Calculated properties

gas-phase reaction Zn(OiPr)2 → ZnH(OiPr) + Me2CO by r2SCAN-D4//PBE0-D3(BJ) (remark: not checked against measurements) -> reaction enthalpy at 298 K 71.5 kJ/mol
gas-phase reaction NbF5 + H2O → NbF4(OH) + HF by PBE0-D3(BJ) (remark: not checked against measurements) -> reaction enthalpy at 298 K 24.8 kJ/mol, reaction entropy at 298 K and 1 bar 8 J/(mol K)
gas-phase reaction AlH2(OEt) → AlH + EtOH by PBE0-D3(BJ) (remark: not checked against measurements) -> reaction enthalpy at 298 K 250.4 kJ/mol, reaction entropy at 298 K and 1 bar 129 J/(mol K)
the gas-phase ligand exchange In(CH3)3 + SiH2Cl2 → InH(CH3)2 + SiHCl2CH3 by PBE0-D3(BJ)//ωB97X-D3(BJ) (remark: not checked against measurements) -> reaction enthalpy at 298 K -41.4 kJ/mol
the gas-phase reaction Hf(CH3)2Cp2 → Hf(CH3)2Cp + Cp by rev-vdW-DF2//PBE0-D3(BJ) (remark: not checked against measurements) -> reaction enthalpy at 298 K 417.5 kJ/mol
gas-phase reaction CH3C(CH2)CH3 → CH3CCH2 + CH3 by r2SCAN+rVV10//PBE0-D3(BJ) (remark: not checked against measurements) -> reaction enthalpy at 298 K 378.7 kJ/mol
gas-phase reaction Zn(C2H5)(hfac) → Zn(C2H5) + hfac, hfac: hexafluoroacetylacetonate by CCSD(T)//PBE0-D3(BJ) (remark: not checked against measurements) -> reaction enthalpy at 298 K 445.1 kJ/mol
gas-phase reaction MoF6 + SiH4 → MoHF5 + SiH3F by PBE0-D3(BJ) (remark: not checked against measurements) -> reaction enthalpy at 298 K 2.8 kJ/mol, reaction entropy at 298 K and 1 bar 36 J/(mol K)
gas-phase ligand exchange Si(CH3)3(N(CH3)2) + Zn(C2H5)2 → Si(CH2CH3)(CH3)3 + Zn(N(CH3)2)(C2H5) by CCSD(T)//ωB97X-D3(BJ) (remark: not checked against measurements) -> reaction enthalpy at 298 K 17.4 kJ/mol
gas-phase reaction CH3NNH → CH3 + NHN by r2SCAN-D4//PBE0-D3(BJ) -> reaction enthalpy at 298 K 187.9 kJ/mol
gas-phase reaction CF2CCHC(CF2)OH → CF2CCC(CF2)OH + H by RPBE//PBE0-D3(BJ) (remark: not checked against measurements) -> reaction enthalpy at 298 K 343.3 kJ/mol
gas-phase reaction SiHMe(OEt)2 + H2O → SiHMe(OH)(OEt) + EtOH by ωB97M-V//PBE0-D3(BJ) (remark: not checked against measurements) -> reaction enthalpy at 298 K 5.2 kJ/mol, Gibbs energy of reaction at 298 K and 1 bar -2 kJ/mol, Gibbs energy of reaction at 500 K and 1 bar -8 kJ/mol, Gibbs energy of reaction at 700 K and 1 bar -15 kJ/mol
the gas-phase ligand exchange MoO2F2 + SiH3N(CH3)2 → MoO2(N(CH3)2)F + SiH3F by CCSD(T)//ωB97X-D3(BJ) (remark: not checked against measurements) -> reaction enthalpy at 298 K -74.5 kJ/mol
gas-phase reaction SbH2(NH2) → SbH + NH3 by PBE0-D3(BJ) (remark: not checked against measurements) -> reaction enthalpy at 298 K 66.9 kJ/mol, reaction entropy at 298 K and 1 bar 120 J/(mol K)
the gas-phase reaction CH3NCCH2 → CH2CN + CH3 by CCSD(T)//PBE0-D3(BJ) -> reaction enthalpy at 298 K 213.6 kJ/mol
gas-phase reaction In(CH$_3$)$_3$ + N$_2$H$_4$ → In(NH$_2$NH)(CH$_3$)$_2$ + CH$_4$ by PBE0-D3(BJ)//ωB97X-D3(BJ) -> reaction enthalpy at 298 K -43.0 kJ/mol
gas-phase reaction SiMe3Et → SiHMe3 + C2H4 by CCSD(T)//PBE0-D3(BJ) (remark: not checked against measurements) -> reaction enthalpy at 298 K 123.8 kJ/mol
gas-phase reaction SiH3(NsBu2) + H2O → SiH2(NsBu2)(OH) + H2 by ωB97M(2)//PBE0-D3(BJ) -> reaction enthalpy at 298 K -96.8 kJ/mol
the gas-phase reaction GaH2(OMe) → GaH3 + HCHO by PBE0-D3(BJ) (remark: not checked against measurements) -> reaction enthalpy at 298 K 157.9 kJ/mol, reaction entropy at 298 K and 1 bar 134 J/(mol K)
gas-phase reaction Sr(Me-amd)2 + H2O → Sr(OH)(Me-amd) + HMe-amd, Me-amd: N,N'-dimethylacetamidinato by CCSD(T)//PBE0-D3(BJ) (remark: not checked against measurements) -> reaction enthalpy at 298 K 43.1 kJ/mol
gas-phase reaction GeCl3(NHEt) → GeCl3(NH2) + C2H4 by ωB97M(2)//PBE0-D3(BJ) (remark: not checked against measurements) -> reaction enthalpy at 298 K 73.6 kJ/mol
gas-phase reaction Ta(N(CH3)2)5 → Ta(CH3NCH2)(N(CH3)2)3 + HN(CH3)2 by ωB97M(2)//PBE0-D3(BJ) (remark: not checked against measurements) -> reaction enthalpy at 298 K 104.4 kJ/mol
the gas-phase reaction In(NEt2)3 + H2S → In(NEt2)2(SH) + HNEt2 by ωB97M-V//PBE0-D3(BJ) (remark: not checked against measurements) -> reaction enthalpy at 298 K -83.1 kJ/mol, Gibbs energy of reaction at 298 K and 1 bar -94 kJ/mol, Gibbs energy of reaction at 500 K and 1 bar -103 kJ/mol, Gibbs energy of reaction at 700 K and 1 bar -112 kJ/mol
the gas-phase reaction SiBr2(CH3)2 → SiBr2CH3 + CH3 by rev-vdW-DF2//PBE0-D3(BJ) (remark: not checked against measurements) -> reaction enthalpy at 298 K 359.4 kJ/mol
the gas-phase reaction CH3CH(CH3)CH(CH3)CH3 → CH3C(CH3)C(CH3)CH3 + H2 by r2SCAN+rVV10//PBE0-D3(BJ) (remark: not checked against measurements) -> reaction enthalpy at 298 K 111.7 kJ/mol
the gas-phase reaction Al(CH3CH(CH2)CH3)2(iPr-amd) → Al(CH3CH(CH2)CH3)2 + iPr-amd, iPr-amd: N,N'-diisopropylacetamidinate by r2SCAN-D4//PBE0-D3(BJ) (remark: not checked against measurements) -> reaction enthalpy at 298 K 488.0 kJ/mol
formation of W(SiH2Br)Br4 from WBr5 and SiH2 via gas-phase insertion by PW6B95-D3(BJ)//ωB97X-D3(BJ) (remark: the same calculation in ωB97M-V missed its lab check on transition metals' reaction enthalpies; strong spin-orbit coupling is left out; the bond is only partly broken in the product) -> reaction enthalpy at 298 K -269.3 kJ/mol
the gas-phase reaction GaMe2(NiPr2) → GaMe2(NHiPr) + propene by r2SCAN-D4//PBE0-D3(BJ) (remark: not checked against measurements) -> reaction enthalpy at 298 K 61.0 kJ/mol
the gas-phase reaction Hf(CH3)2Cp2 + cyclo[NHSiH2NHSiH2] → Hf(NHSiH2NHSiH2(cyclo[CHCHCHCHCH]))(CH3)2Cp, second reactant: a molecular model of a silazane ring of two Si; surface modeled: silicon nitride by PBE0-D3(BJ)//ωB97X-D3(BJ) (remark: not checked against measurements; the new group bends back onto the metal, which a surface may not allow; a structure keeps a stray imaginary mode) -> reaction enthalpy at 298 K 3.3 kJ/mol
gas-phase reaction Al(CH3CH(CH3)O)(CH3)2 + Si(OH)(CH3)(OSiH3)2 → Al(OSi(CH3)(OSiH3)2)(CH3)2 + CH3CH(CH3)OH, second reactant: a molecular model of a silanol beside a methyl; surface modeled: a low-k organosilicate by PW6B95-D3(BJ)//ωB97X-D3(BJ) (remark: not checked against measurements; the pair has a much lower bound form, so the molecule may stay on the site instead; the new group bends back onto the metal, which a surface may not allow) -> reaction enthalpy at 298 K -39.2 kJ/mol
gas-phase reaction ZrCl4 + H2S → ZrCl3(SH) + HCl by CCSD(T)//PBE0-D3(BJ) (remark: not checked against measurements) -> reaction enthalpy at 298 K 63.4 kJ/mol
the gas-phase protolysis WH2Cp2 + CH3OH → WH(CH3O)Cp2 + H2 by PBE0-D3(BJ)//ωB97X-D3(BJ) (remark: the same calculation in ωB97M-V missed its lab check on transition metals' reaction enthalpies) -> reaction enthalpy at 298 K 20.9 kJ/mol